At the ωB97M-V//ωB97X-D3(BJ) level, gaseous TaOCl (name: chlorooxotantalum) (remark: not checked against measurements) shows a VDE (anion) of 2.03 eV.

According to HISS, C-site Cl (Cl_C) in 4H-silicon carbide in No. 186 (at the h site of C, total magnetic moment 0 μ_B for q = +1 and 1 μ_B for q = 0) (remark: the spin is unsure; such values missed their lab check) has a vertical emission energy for radiative electron capture at charge state +1 of 0.14 eV, a Franck-Condon photoionization energy for electron release from charge 0 of 1.62 eV, an Eem^vert (h⁺ capture, initial q = 0) of 2.06 eV and an optical ionization energy (vertical) for hole detrapping from charge +1 of 3.54 eV.

According to TASK, V_O near the a-HfO2/a-Al2O3 interface (at a depth of 0.5 Å in amorphous HfO2 from interface 2, with 1 Al and 3 Hf nearest neighbors) (remark: one site in one model; not converged with the cell's size; the same calculation in HSE06 missed its lab check) has a thermodynamic transition level ε(0/-2) relative to the valence band maximum of amorphous HfO2 of 3.62 eV.

At the HSE level, an O vacancy (V_O) in cubic yttrium oxide in No. 206 (charge +1, spin 1/2, about C1 symmetry, nucleus: O with 4 Y at 2.24 to 2.34 Å, 4.54 Å from the atom with the most spin) shows a p-orbital spin population in the atom's PAW sphere of 0.009 electrons.

According to optB88-vdW//rev-vdW-DF2, AlH(N(CH3)2) on Mo(110) (remark: the same calculation in rev-vdW-DF2 missed its lab check; a bond is so stretched that an adsorbate may be little more than its pieces) has a formation energy relative to Al(s), CH4(g), NH3(g) and H2(g) of -0.43 eV.

According to r2SCAN on HSE06 geometries, a vacancy of In next to a vacancy of P in zinc-blende InP in F-43m (charge -1, spin 1/2, about C3v symmetry, nucleus: P with 4 In at 2.56 Å, 6.33 Å from the atom with the most spin, mean of 3 alike) (remark: this charge is never the stable one) has a local spin population from Voronoi analysis of 0.008 electrons.

At the PW6B95-D3(BJ)//ωB97X-D3(BJ) level, the gas-phase reaction CH3CH2OH + Si(O)(OSiH3)3 → CH2CH2OH + Si(OH)(OSiH3)3 (second reactant: a molecular model of a non-bridging oxygen, which is an Si-O radical; surface modeled: silica) (remark: not checked against measurements) shows a molar reaction enthalpy ΔrH at T = 298 K of -77.9 kJ mol⁻¹.

According to PBEsol ΔSCF on r2SCAN geometries, O-site C (C_O) in baddeleyite-type hafnium oxide (charge -2, on the O site with 4 Hf at 2.14 to 2.25 Å, atom: Hf with 6 O at 2.08 to 2.31 Å and 1 C at 2.10 Å, 2.1 Å from the defect) (remark: such values missed their lab check, which had only other elements; the frozen core may make Hf's shifts 10 to 20% too large) has a change in hafnium 4f binding energy from its perfect-crystal value of -1.37 eV.

At the ωB97M-V//ωB97X-D3(BJ) level, gaseous MoCp2(OMe)2 (name: bis(cyclopentadienyl)dimethoxomolybdenum) (remark: not checked against measurements) shows a vertical IP of 6.35 eV and an adiabatic ionization potential of 5.99 eV.

According to ωB97M(2)//PBE0-D3(BJ), the gas-phase reaction Cu(thd)2 + NH3 → Cu(NH2)(thd) + Hthd (thd: 2,2,6,6-tetramethyl-3,5-heptanedionato) (remark: not checked against measurements) has a ΔH(298 K) of reaction of 106.9 kJ mol⁻¹.

At the optB88-vdW//r2SCAN+rVV10 level, MoCl5 adsorbed on a full inhibitor layer of acetic acid (bound by AcOH → C2H3O2* + ½ H2; 6.7 per nm²) on bare Cu(111) (1.48 nm² cell) (remark: not checked against measurements; the adsorbed precursor is ionized, so this holds only at about one per cell) shows an energy change on adsorption of the intact molecule (negative if bound) of -1.18 eV.

According to CCSD(T)//ωB97X-D3(BJ), the gas-phase DI process e⁻ + SnCl2(NH2) → 2e⁻ + SnCl2⁺ + NH2 (remark: not checked against measurements) has a thermochemical reaction threshold ΔE(0 K) of 11.24 eV.

At the HSE level, F on O's site in amorphous In-Ga-Zn oxide (In:Ga:Zn = 4:2:3) (Fermi level at the conduction band minimum, against ½F2 and ½O2) (remark: a learned potential made the glass; not checked against measurements) shows a standard deviation of the formation energy over sites, charge state +1 of 0.31 eV.

At the HISS level, an O vacancy near an interface of the HfO2/SiO2/Si(001) stack (0.7 Å into the amorphous SiO2 from interface 1, the upper (001) face of Si against SiO2, total charge 0, reaction: Si-Si + HF → Si-F + H-Si) (remark: one path at one site in one model; an end point may not be fully relaxed; the path dips below its start; the reactants have a lower arrangement; not checked against measurements) shows an IS energy referenced to the separated reactants, neutral site and gas-phase HF of -0.11 eV.

According to PBEsol on r2SCAN geometries, the recoil ejection of Si from the surface of clean Si0.5Ge0.5(100) with the p(2×2) buckled-dimer reconstruction (kick 25° from the outward normal at a random open azimuth to the Si atom, which has 3 Si-Ge bonds to the surface and lies 0.88 Å below the highest atom, 1.22 nm² cell at 0 K) (remark: not checked against measurements) has a neutral Si removal energy at frozen geometry of 6.21 eV.

At the optB88-vdW//r2SCAN+rVV10 level, the reaction SiH(NMe2)3 → Si(NMe2)3* + H* (SiH(NMe2)3 = tris(dimethylamino)silane) at a full inhibitor layer of butanethiol (bound by BuSH → C4H9* + S* + ½ H2; 2.7 per nm²), less one molecule per cell, on clean (110) surface of tungsten (A = 1.48 nm² per cell) (remark: not checked against measurements; the inhibitors move aside, over an unknown barrier) shows a ΔEr for forming the adsorbed products from the non-interacting reactants of -1.93 eV.

According to optB88-vdW//rev-vdW-DF2, the reaction Ru(C6H6)(tmm)* + O* → Ru(cyclo[CCHCHCHCHCH])(tmm)* + OH* on Ru(0001) (tmm: trimethylenemethane) (remark: the same calculation in rev-vdW-DF2 missed its lab check) has an activation energy Ea (reference: reactants adsorbed separately) of 1.59 eV.

At the HSE06-D3(BJ)//r2SCAN+rVV10 level, the reaction GeH3CH3(g) → GeH2CH3* + H* (dissociative adsorption) at the two atoms of one dimer (bare Si and bare Si) on clean Si(001)-2×1 (2.36 nm² cell) (remark: not checked against measurements) shows an adsorption energy before reaction (negative if bound) of -0.73 eV and a reaction energy relative to the separated reactants of -2.56 eV.

At the RPBE ΔSCF on r2SCAN+rVV10 geometries level, a surface Al atom (bonded to 6 Ru and 2 Al, and to F of the adsorbate; level with the adsorbate-free surface's top heavy atom; one of 2 alike) beside reacted MoF6 (split into F5Mo (on Al and Ru) and F (on Al and Ru)) on pristine RuAl(110) (areal coverage of 1.00 per square nanometer) (remark: its lab check passed, but had no case like this; other products may be lower) shows an Al 2p3/2 CLS relative to the substrate component of 0.74 eV.

At the r2SCAN on r2SCAN+rVV10 geometries level, the 180° domain wall on (010) in polar orthorhombic (Pca21) Zr0.821Ti0.179O2 (with the tetragonal pattern reversed and the polar layers in register, which is locally Pbca, one random arrangement of 168 sites) (remark: not checked against measurements) shows a domain wall energy per unit area of 32 mJ/m² and a mean barrier for the wall to move one step, held flat (with oxygen crossing the cation plane) of 220 mJ/m².

At the harmonic transition-state theory on rev-vdW-DF2 level, MoCl3(a) → MoCl2(a) + Cl(a) on the Si-terminated (110) face of Mo5Si3 (remark: this method missed its lab check on barriers) shows a 200 °C forward rate constant, log10(k/s⁻¹) of 5.7, a 300 °C forward rate constant, log10(k/s⁻¹) of 6.8, a 400 °C forward rate constant, log10(k/s⁻¹) of 7.6 and a base-10 logarithm of the per-site reverse rate constant in s⁻¹ at 300 °C and unit coverages of 5.3.

According to rev-vdW-DF2, CHCCCH2CHC on Ir(111) has a Bader net charge Q_ads of -0.70 e, an adsorbate-induced work function change, one adsorbate per 1.03 nm² of -0.99 eV and a highest unscaled harmonic adsorbate frequency ω_max of 3052 cm^-1.

At the PBE0-D3(BJ) level, the gas-phase reaction MoCl5(NMe3) → MoCl5 + NMe3 shows a Mo-L bond length in the reactant (L = leaving ligand, bound through N) of 2.451 Å, a Wiberg-Mayer bond order to the leaving group (total) of 0.30, an inverse compliance constant of the breaking bond of 64 N/m, a total Bader charge of the departing ligand in the reactant complex of 0.16 e and an electronic dissociation energy to unrelaxed fragments of 161 kJ mol⁻¹.

According to r2SCAN-D4//ωB97X-D3(BJ), the gas-phase dissociative ionization e⁻ + InMe2(NiPr2) → InMe(NiPr2)⁺ + CH3 + 2 e⁻ (remark: not checked against measurements) has a thermochemical reaction threshold ΔE(0 K) of 7.96 eV.

According to LDA on r2SCAN+rVV10 geometries, a free-standing (01-11) film of 6 cation layers cut from hexagonal (P-3m1) La2O3 (Miller indices referred to a 3.9 × 3.9 × 6.1 Å cell, 2×1 surface cell, 5 HF adsorbed per 55 Å² cell on each surface) (remark: not checked against measurements) has a surface energy (mean of both faces, relative to the crystal and free HF at 0 K) of -2.11 J m⁻², an energy relative to the bulk hexagonal (P-3m1) phase and free HF at 0 K of -600.7 meV per cation and an adsorption energy per HF relative to the bare film (negative if favorable) of -2.026 eV.

At the LAK ΔSCF on r2SCAN geometries level, an In atom (neighbours O at 2.08, 2.15, 2.19, 2.24 and 2.30 Å; nearest metal Zn at 3.08 Å; 2.65 Å from the defect) at interstitial H (charge +1; as a hydroxyl; nearest metals Zn at 2.4 Å, In at 2.6 Å, In at 2.7 Å, Zn at 2.9 Å and Zn at 3.0 Å) in a-InGaZnO4 (cooling rate 3 K/ps) (remark: not checked against measurements; a learned potential made the glass; without the cell's charged background, about 0.2 eV higher per unit of positive charge) shows a ΔEB(In 3d) with respect to the pristine-film In average of 0.51 eV.

At the r²SCAN level, the face-centred cubic Rh(111) / Si / face-centred cubic Rh(111) stack with Si at 3.6 × 10¹⁴ cm⁻² (bottom-to-top order, close-packed directions parallel, both leads aligned) (remark: an idealized interface; a lower structure may exist) shows an average QTAIM (Bader) charge of the interlayer Si atoms of 0.75 e and a nearest-neighbor Si-Rh distance (shortest) of 2.55 Å.

At the RPBE-D3(0) on r2SCAN+rVV10 geometries level, one N2 molecule on free-standing monolayer 1H-MoS2 with one S vacancy in the upper face (remark: r2SCAN+rVV10 missed its lab check on the few such cases measured; one such state, which may not be the lowest) shows an energy relative to the free gas (chemisorbed) of 0.587 eV.

According to HSE, interstitial Ru in Si2N2O in Cmc21 (in the lowest form on its migration path) (remark: a rival form or path lies close; not checked against measurements) has a relaxation volume (charge state +1, electron reservoir at the VBM) of -0.2 Å³ and a charge-state +1 relaxation volume, Fermi level pinned to the conduction band edge of 9.0 Å³.

At the r2SCAN+rVV10 level, W_2 on clean RuO2(110) (most stable structure found, including reactions with the surface) (remark: this method missed its lab check; it reacts with the surface, and a lower structure may well be missing; the slab's magnetism may be an artefact) shows an Eb/n relative to isolated adatoms (positive = attractive) of -1.29 eV, an excess energy per atom relative to the bulk metal of -0.21 eV and a mean adsorption energy per atom relative to free atoms (positive = exothermic) of 8.56 eV.

At the r²SCAN level, V_Al-mediated Ru_Al diffusion in Al (aluminum) (path: the lowest for long-range travel) (remark: a rival form or path lies close; the same calculation in PBEsol missed its lab check) shows a pressure derivative of the migration barrier, dE_m/dP of 7.8 Å³, a dE_m/dε for in-plane biaxial strain, (111) plane (ε > 0 in tension, min. over orientations) of -70 meV/%, a rate of change of the diffusion barrier with equibiaxial tensile strain in the (111) plane, highest value over orientations of -37 meV/%, a min. dE_m/dε over orientations (uniaxial stress ∥ [100], tensile ε > 0) of -53 meV/% and a max. dE_m/dε over orientations (uniaxial stress ∥ [100], tensile ε > 0) of 3 meV/%.

At the r2SCAN+rVV10 level, a C atom (bonded to H and 2 C; one of 5 alike) of intact adsorbed benzaldehyde on am-Al2O3 with a surface OH concentration of 7.2 per nm² (areal coverage of 0.90 per square nanometer) (remark: one small patch, and a learned potential made the glass; the surface is metastable, as it has a lower form) shows a d(C–H) of 1.08 Å, a shortest C–C bond of 1.39 Å, a maximum bond distance r_max(C–C) of 1.40 Å and a vertical offset Δz from the highest non-H atom of the pre-adsorption surface of 1.2 Å.